Calculated properties

[LDA] Ba1 O6 Ta2 [C2/m] (remark: doubtful: it includes the strain energy of another functional's geometry): formation energy per atom = -3.3 eV/atom